We ran HISS on aragonite (calcium carbonate) and found that its calculated minimum vertical band gap is 7.272 eV.
When rhombohedral CaPtZn2 (R3m) is calculated with DFT-PBEsol, the V/N is 20.2 Å3/atom.
When tetragonal Nb2TiMoC4 (I-4m2) is calculated with DFT-PBEsol, the lowest q = 0 optical phonon frequency ν_opt (minus sign if imaginary) is 171.4 cm^-1.
We ran DFT-r2SCAN on the Si_Sn defect (site 3 of 3) in triclinic Sn3Ge4 (P-1) (1/12 substitution) and found that its substitution energy E_sub is 0.18 eV.
We ran r2SCAN+rVV10 on the Fe_Cu defect in stannite-type CZGSe (1/8 substitution) (remark: doubtful: the moment doesn't fit the electron count, so bands are partly filled on this k-mesh) and found that its net spin magnetisation per cell is 3.322 μ_B and its maximum atom-resolved spin moment is 3.076 μ_B.
When a neutral Y vacancy in Mg2YSi2 (P4/mmm) (30-atom cell) is calculated with DFT-r2SCAN, the average DOS within approximately ±0.4 eV of the Fermi level is 0.288 states/eV per atom.
We ran SCAN+rVV10 on Na substituting for Sr in SrY2O4 (Cmcm) (1 in 4) and found that its net spin magnetisation per cell is 0.999 μ_B and its maximum atom-resolved spin moment is 0.115 μ_B.
We ran PET-OMAD-S+D3(BJ) (machine-learned potential) on cubic calcium hexafluorozirconate(001) surface (Fm-3m) (d_slab = 8.5 Å) and found that its γ_surf is 0.33 J/m^2.
When the Ni_Si defect in orthorhombic Ru2Si (Pnma) (1/8 substitution) is calculated with DFT-r2SCAN, the average DOS within approximately ±0.4 eV of the Fermi level is 0.840 states/eV per atom.
When tetragonal ordered Sr0.5Ca1.5CuSb (P-4m2) is calculated with DFT-r2SCAN, the elastic Debye temperature θ_D is 260.1 K.
When tetragonal ordered Hg0.4Zn0.6Te(100) surface (I-4m2) (d_slab = 4.4 Å) is calculated with DFT-r2SCAN, the ionisation energy is 5.15 eV.
We ran DFT-r2SCAN on Au substituting for Pd in B19 TiPd (Pmma) (1 in 16) and found that its lattice parameter a is 4.588 Å, its length of lattice vector b is 2.770 Å, its length of lattice vector c is 4.879 Å, its average distance from the dopant site to its 12 nearest neighbors is 2.822 Å and its change in average atomic volume is 0.410 %.
We ran DFT-PBEsol on the I_i[0] defect in tetragonal ordered Cs0.5Li0.5I (P4/nmm) (64 atoms per supercell) and found that its calculated width of the largest electronic gap close to E_F is 3.352 eV and its calculated HOMO-LUMO gap is 0.000 eV.
When a neutral O vacancy (site 5 of 6) in Mg2CuTeO6 (P1) (30-atom cell) is calculated with DFT-HSE06 (remark: doubtful), the calculated width of the largest electronic gap close to E_F is 1.799 eV.
We ran PBEsol+D3 on a (010) thin film of AuAg4Sn (thickness ≈ 9 Å, indices referred to the ordered cell) and found that its average DOS within approximately ±0.2 eV of the Fermi level is 0.351 states/eV per atom.
We ran r2SCAN+D3(BJ) on monoclinic KAgF5(100) surface (C2/m) (d_slab = 8.5 Å) and found that its γ_surf is 0.22 J/m^2.
We ran DFT-HSE06 on the (0001) surface of In2Au2Sn (P-3m1) (12.8 Å film) (remark: doubtful) and found that its electron work function is 3.96 eV.
We ran DFT-PBEsol on the S_Sn[0] defect in tetragonal CaAg2SnS4 (I-42m) (pure-element reservoirs, 32-atom supercell) and found that its defect formation energy is 3.21 eV.
When the Ca_La defect (site 2 of 2) in tetragonal La5GaTe8 (I-4) (1/10 substitution) is calculated with DFT-HSE06 (remark: doubtful: it includes the strain energy of another functional's geometry), the substitution energy E_sub is 1.61 eV.
When a (110) thin film of YScAgCu (thickness of about 10 Å, with substitution of the outermost Y by Lu) is calculated with MGGAC, the average DOS within approximately ±0.2 eV of the Fermi level is 0.868 states/eV per atom.
We ran DFT-r2SCAN on the Hf_La defect (next to 1 Bi, 2 Ge and 3 Te) in monoclinic La4GeBiTe2 (P2/m) (1/16 substitution) and found that its average DOS within approximately ±0.4 eV of the Fermi level is 0.373 states/eV per atom.
We ran PET-OMat-S (machine-learned potential) on orthorhombic ZrGa2(010) surface (Cmmm) (d_slab = 6.4 Å) and found that its γ_surf is 1.18 J/m^2.
When tetragonal IrGa4Al (I4/mcm) is calculated with rev-vdW-DF2 (remark: doubtful: it includes the strain energy of another functional's geometry), the formation energy from the elements is -0.29 eV per atom.
When the V_Ru[0] defect in orthorhombic RuAg2Zn5 (Fmmm) (pure-element reservoirs, 32-atom supercell) is calculated with DFT-r2SCAN, the defect formation energy is 0.82 eV.